| compound | space group | theory | shear modulus [GPa] | Young's modulus [GPa] |
|---|---|---|---|---|
| Y2NiGa | P21/m | r²SCAN+rVV10 | 27 | 72 |
| CdSiAsP | I2_12_12_1 | r²SCAN+rVV10 | 38 | 98 |
| Dy2MgSi2 | P4/mbm | r2SCAN | 65 | 155 |
| DyNi2Si2 | I4/mmm | r2SCAN | 78 | 200 |
| Pb8Sn7IrTe16 | Cm | r²SCAN+rVV10 | 21 | 53 |
| RbCu2In9 | P6/mmm | r²SCAN+rVV10 | 10 | 27 |
| LuAg2Cd | Fm-3m | r2SCAN | 24 | 66 |
| Ni3Pt2 | P-1 | r2SCAN | 86 | 227 |